Computed values

| formula | symmetry | system | method | remark | result | observed |
|---|---|---|---|---|---|---|
| Se4 Te1 Zr1 | P2/m | vanadium substituting for zirconium, sublattice concentration 1/4 | r2SCAN+D3(BJ) | - | R(589 nm) 42.10 %; refractive index at 589 nm 3.733; optical extinction coefficient at a wavelength of 589 nm 1.841; refractive index at 193 nm 0.932; optical extinction coefficient at a wavelength of 193 nm 1.612 | - |
| As1 Na6 P1 S8 | Pm | - | GGA-PBEsol | - | R(589 nm) 14.22 %; refractive index at 589 nm 2.211; optical extinction coefficient at a wavelength of 589 nm 0.004; refractive index at 193 nm 1.810; optical extinction coefficient at a wavelength of 193 nm 1.410 | - |
| Na2 O6 Te1 Zr1 | R-3 | vanadium substituting for zirconium, sublattice concentration 1/4 | r²SCAN | - | R(589 nm) 12.93 %; refractive index at 589 nm 2.115; optical extinction coefficient at a wavelength of 589 nm 0.110; refractive index at 193 nm 2.134; optical extinction coefficient at a wavelength of 193 nm 1.034 | - |
| H1 N1 Ti1 | P4/nmm | - | MS0 | - | R(589 nm) 35.68 %; refractive index at 589 nm 3.937; optical extinction coefficient at a wavelength of 589 nm 0.330; refractive index at 193 nm 2.111; optical extinction coefficient at a wavelength of 193 nm 1.691 | - |
| stannite copper cadmium tin sulfide | - | Ge_Cd, sublattice concentration 1/4 | GGA-PBEsol | - | R(589 nm) 27.02 %; refractive index at 589 nm 2.930; optical extinction coefficient at a wavelength of 589 nm 0.783; refractive index at 193 nm 2.007; optical extinction coefficient at a wavelength of 193 nm 1.868 | - |
| B4 In1 P3 Sb2 | Cm | - | rev-vdW-DF2 | - | R(589 nm) 36.03 %; refractive index at 589 nm 3.973; optical extinction coefficient at a wavelength of 589 nm 0.336; refractive index at 193 nm 1.605; optical extinction coefficient at a wavelength of 193 nm 2.953 | - |
| Al8 Pt7 Ru1 | Pm-3m | - | r²SCAN | doubtful | R(589 nm) 48.87 %; refractive index at 589 nm 1.800; optical extinction coefficient at a wavelength of 589 nm 2.498 | - |
| Ag | Im-3m | - | SCAN | - | R(589 nm) 95.46 %; refractive index at 589 nm 0.110; refractive index at 193 nm 1.139; optical extinction coefficient at a wavelength of 193 nm 1.098 | Ag (Fm-3m): refractive index 0.05 (at 600 nm, 298 K, bulk sample) |
| Ga1 Mg1 Rh1 Zr1 | F-43m | - | r²SCAN | doubtful: the k-mesh, or the interpolation on it, may be too coarse | R(589 nm) 46.17 %; optical extinction coefficient at a wavelength of 589 nm 2.494 | - |
| Se4TeO | C2 | - | M06-2X | - | R(589 nm) 23.54 %; optical extinction coefficient at a wavelength of 589 nm 0.000; refractive index at 193 nm 2.373; optical extinction coefficient at a wavelength of 193 nm 3.085 | - |
| Ta2PtAl3 | P63/mmc | - | GGA-PBEsol | - | R(589 nm) 49.20 %; refractive index at 589 nm 3.568; optical extinction coefficient at a wavelength of 589 nm 2.688; refractive index at 193 nm 2.084; optical extinction coefficient at a wavelength of 193 nm 2.511 | - |
| Hf1 O8 Zr3 | I-42m | Hfᵢ[0], 24-atom simulation cell | GGA-PBEsol | doubtful: two programs disagree under PBEsol | R(589 nm) 40.47 %; optical extinction coefficient at a wavelength of 589 nm 2.135 | - |
| Ag3 Ba2 Ge1 In3 Li1 | P-4m2 | - | GGA-PBEsol | - | R(589 nm) 64.36 %; refractive index at 589 nm 1.667; optical extinction coefficient at a wavelength of 589 nm 3.405; refractive index at 193 nm 0.861; optical extinction coefficient at a wavelength of 193 nm 1.628 | - |
| O1-NiO2 | P-3m1 | As substituting for O, 1 in 18 | r2SCAN+rVV10 | - | R(589 nm) 43.31 %; refractive index at 589 nm 3.755; optical extinction coefficient at a wavelength of 589 nm 1.971; refractive index at 193 nm 1.163; optical extinction coefficient at a wavelength of 193 nm 1.438 | - |
| Ga1 Pd3 Sr1 | P4/nmm | - | SCAN | - | R(589 nm) 59.83 %; refractive index at 589 nm 1.957; refractive index at 193 nm 0.964; optical extinction coefficient at a wavelength of 193 nm 1.176 | - |
| Mo1 O8 Tl2 W1 | Immm | - | r²SCAN | - | R(589 nm) 11.40 %; refractive index at 589 nm 1.909; optical extinction coefficient at a wavelength of 589 nm 0.395; refractive index at 193 nm 1.452; optical extinction coefficient at a wavelength of 193 nm 0.993 | - |